crystal	space group	theory	other spins edge below the valence band top [eV]	other spins edge above the conduction band bottom [eV]
CuGaRhO4	P4122	r2SCAN+U	0.19	1.69
CoSb₃(PO₄)₆	P1	r2SCAN+U	0.06	1.67
Rb₃Li₂VF₈	P3̄m1	r2SCAN+U	1.54	1.25
GaGeV₈S₁₆	P4̄m2	r2SCAN	0.13	0.10
C₁₄H₂₀MnN₂O₁₄	P1̄	r2SCAN+U+rVV10	1.32	0.00
K₂Pt₃US₆	Fmmm	r2SCAN	0.72	0.56
LiAc₂MoO₆	P2₁/c	r2SCAN+U	1.92	0.44
KCdUCl6	P-31c	r2SCAN+U	3.17	0.08